First-principles data

1. wurtzite AlN (P63mc), Y on Al's site next to interstitial N, charge -1, Cs symmetry, atom: the defect's N, with 1 N, 2 Al and 1 Y as neighbours: r2SCAN single-atom (Einstein) wavenumber (stiffest axis, with all other atoms held) 935 cm-1, single-atom (Einstein) wavenumber (middle axis, with all other atoms held) 577 cm-1, single-atom (Einstein) wavenumber (softest axis, with all other atoms held) 496 cm-1
2. bixbyite In2O3 (Ia-3), Si_In-Si_In, charge +2, C1 symmetry, local vibrational mode: the 4th highest of 8 found about its light atoms: r2SCAN (remark: its lab check passed, but had no case like this; further local modes may be missing) harmonic wavenumber 773 cm-1, harmonic wavenumber (³⁰Si in place of ²⁸Si at both of the defect's Si) 765 cm-1, harmonic wavenumber (¹⁸O in place of ¹⁶O at an O 1.69 Å from the defect's Si) 755 cm-1